DFT results

Q: What does DFT-r2SCAN give for Y3NiSi3 in C2/m?
A: The elastic constant C46 is 7.2 GPa.

Q: What does r2SCAN+rVV10 give for C20H20Cl4I2N4 in P-1?
A: The elastic constant C44 is 6.1 GPa, the elastic constant C55 is 7.4 GPa, the elastic constant C66 is 5.9 GPa, the elastic constant C14 is -1.0 GPa, the elastic constant C15 is 2.6 GPa and the elastic constant C16 is -3.2 GPa.